DFT results

Formula & Space group & Theory & Net magnetic moment [μB/atom] \\
\hline
Ni(NO3)2·2H2O & P21/c & r²SCAN+U+rVV10 & 0.13 \\
CoBr2 & P-3m1 & r²SCAN+U+rVV10 & 0.00 \\
CaCu$_6$O$_8$ & Fm$\bar{3}$m & r2SCAN & 0.13 \\
BaAgF$_4$ & I4/mcm & r2SCAN & 0.00 \\
Li5CrCl8 & Cmmm & r²SCAN+U & 0.21 \\
Ba$_4$MnRuO$_8$ & Cmmm & r²SCAN+U & 0.00 \\
FeTe$_6$O$_{13}$ & P$\bar{1}$ & r²SCAN+U & 0.00 \\
MnGe(BO$_3$)$_2$ & R$\bar{3}$ & r²SCAN+U & 0.00 \\